Simulation summary

| formula | symmetry | case | theory | remark | effective mass of electrons [m0] |
|---|---|---|---|---|---|
| HgO | P3221 | - | HSE06+D3 | - | 1.20 |
| Cd5 O1 Te4 | I-4m2 | -2.4% axial strain in the [001] direction | DFT-PBEsol | - | 0.05 |
| Sr2ScTaO6 | P4/mmm | - | DFT (LDA) | doubtful | 0.41 |
| Ca1 Nb1 O6 V1 | Cm | - | DFT-PBEsol | doubtful | 2.49 |
| Al1 As2 In2 P1 | P3m1 | under 3 GPa pressure | LAK | - | 0.13 |
| Cr1 Se4 Te2 W2 | P3m1 | - | DFT (LDA) | - | 1.61 |
| Al3 In1 O8 Zn2 | Cm | - | DFT-PBEsol | - | 0.29 |
| F6 Pb1 Rb1 Rh1 | F-43m | - | DFT (LDA) | - | 0.79 |
| NaBi2S3F | P21/m | - | PBEsol+D3 | - | 0.53 |
| LuNbO4 | I41/a | on the lattice of LuBiO4 | DFT-PBEsol | - | 2.00 |
| C6H18Cr2N12 | R-3 | - | rVV10 | doubtful | 5.02 |
| C3H6N10O3 | P1 | under 4 GPa pressure | r2SCAN+rVV10 | doubtful | 4.60 |
| Cs3 Nb1 O2 S2 | Imm2 | keeping the Cs3VO2S2 lattice | DFT-r2SCAN | doubtful | 0.68 |
| Ag2 Cd1 S2 Se2 Si1 | C2 | - | PBEsol+D3(BJ) | - | 0.12 |
| Cs1 In1 Se1 | P4/nmm | - | SCAN | - | 0.49 |
| C1 Se2 | Cmce | - | r2SCAN+D3(BJ) | - | 1.13 |
| Br2 Na1 O4 P3 | Amm2 | - | DFT-PBEsol | - | 0.34 |
| Ba2Ag2HfSe4S | Cm | - | DFT-r2SCAN | - | 0.45 |
| O6 Sb1 Y1 Zr1 | P-31m | - | DFT-r2SCAN | - | 0.60 |
| GaAlAs2 | P3m1 | - | TM | - | 0.12 |
| O8 Ti1 Zr3 | P-43m | - | DFT-PBEsol | doubtful | 2.52 |
| C2H6Hg2O6Te2 | C2/c | under 6 GPa pressure | r2SCAN+D3(BJ) | - | 0.65 |
| Na1 Nb1 O6 Sc2 | R3 | - | DFT-r2SCAN | - | 2.64 |
| 3R-Lu2CCl2 | - | +1% axial strain in the [1-100] direction | DFT-r2SCAN | doubtful | 0.50 |